| formula | system | method | remark | harmonic wavenumber (intensity-weighted mean) [cm-1] | harmonic wavenumber with D in place of H [cm-1] |
|---|---|---|---|---|---|
| α-cristobalite SiO2(101) slab bearing 4.9 single silanols (≡Si-OH) per square nanometer of surface | band of the bend of CH bonded to two C and Ru (mixed with the C-C stretch of CH bonded to two C and Ru; the highest in wavenumber of 5 such; 2 modes per cell) at the reacting site before the step O-Ru(C5H5)* + H2O → O-Ru(OH)* + CpH (earlier: RuCp2 binds at O-H and loses Cp as CpH), slab model with a cell area of 1.6 nm² | r²SCAN+rVV10 | such values missed their lab check in r2SCAN+rVV10 | 1414 | 1293 |